Calculated properties

Formula	System	Functional	Remark	Result
pristine TiN(100)	reaction MoF6 → MoF6* (between the inhibitors) at a full inhibitor layer of ethanol (bound by EtOH → C2H5O* + ½ H2; 6.7 per nm²), 1.78 nm² cell, gas at 10 Pa	transition-state theory on optB88-vdW//r2SCAN+rVV10	not checked against measurements; each molecule is taken to wait as the bound ion; from a constrained structure, not a true saddle; the top may be a constrained point on the way into the layer; with estimated vibrations	log10 of the reverse rate constant in s⁻¹ (400 °C) 2.7
bare W(110)	reaction SiH3(NSi2H6) → SiH2(NSi2H6)* + H* at a full inhibitor layer of (dimethylamino)trimethylsilane (bound by SiMe3(NMe2) → SiC5H14N* + ½ H2; 2.0 per nm²), 1.48 nm² cell, gas at 10 Pa	transition-state theory on r2SCAN+rVV10	not checked against measurements; the inhibitors move aside, over an unknown barrier; with estimated vibrations	log10 of the reverse rate constant in s⁻¹ (250 °C) 10.0; log10 of the reaction probability per collision (250 °C) 0.0
amorphous Al2O3 with 7.2×10¹⁴ OH/cm²	reaction [C2H5O]* + Hf(NMe2)4 → NMe2* + [C2H5O]Hf(NMe2)3 (Hf(NMe2)4 = tetrakis(dimethylamido)hafnium) at a full inhibitor layer of ethanol (bound by EtOH + OH* → C2H5O* + H2O; 5.4 per nm²), 1.11 nm² cell, gas at 10 Pa	transition-state theory on optB88-vdW//r2SCAN+rVV10	not checked against measurements; from a constrained structure, not a true saddle; in the adsorbed product the ligand only bridges to the surface; one patch of a glass that a learned potential made; the products lie above the transition state; the slab has a lower form; with estimated vibrations	log10 of the reverse rate constant in s⁻¹ (250 °C) 10.0
bare Ru(0001)	reaction RuO4 → RuO3* + O* at a full inhibitor layer of 3-hexyne (bound by hexyne → C6H9* + ½ H2; 3.2 per nm²), less one molecule per cell,, 1.57 nm² cell, gas at 10 Pa	transition-state theory on rev-vdW-DF2//r2SCAN+rVV10	not checked against measurements; from a constrained structure, not a true saddle; other bonds change too; with estimated vibrations	log10 of the reverse rate constant in s⁻¹ (250 °C) -1.9
amorphous HfO2 with 6.7×10¹⁴ OH/cm²	reaction O-H* + Hf(NMe2)4 → O-Hf(NMe2)3* + HNMe2 (Hf(NMe2)4 = tetrakis(dimethylamido)hafnium) at a full inhibitor layer of butanethiol (bound by BuSH + OH* → C4H9S* + H2O; 3.3 per nm²), less one molecule per cell,, 1.19 nm² cell, gas at 10 Pa	transition-state theory on rev-vdW-DF2//r2SCAN+rVV10	not checked against measurements; an unconfirmed saddle; one patch of a glass that a learned potential made; with estimated vibrations	log10 of the reverse rate constant in s⁻¹ (250 °C) 8.7; log10 of the reaction probability per collision (250 °C) -2.7
bare Cu(111)	reaction C3H7Cl2Si* + H2 → C3H8Cl2Si + H* at a full inhibitor layer of trichloro(propyl)silane (bound by Si(nPr)Cl3 → SiC3H7Cl2* + Cl*; 2.0 per nm²), 1.48 nm² cell, gas at 10 Pa	transition-state theory on optB88-vdW//r2SCAN+rVV10	r2SCAN+rVV10 missed its lab check on layers' densities and losses	log10 of the reverse rate constant in s⁻¹ (250 °C) 6.4; Arrhenius activation energy of desorption of the gaseous product (250 °C) 0.91 eV; log10 of the rate constant of desorption of the gaseous product in s⁻¹ (250 °C) 8.2; log10 of the reaction probability per collision (250 °C) -9.5
bare Mo(110) slab	reaction TiCl4 → TiCl2* + Cl* + Cl* (in which further bonds part too), 1.12 nm² cell, gas at 10 Pa	transition-state theory on rev-vdW-DF2//r2SCAN+rVV10	this method missed its lab check on sticking probabilities; a higher saddle may lie on the way; an unconfirmed saddle; other bonds change too; the saddle may be that of another motion; with estimated vibrations	log10 of the reverse rate constant in s⁻¹ (250 °C) 11.5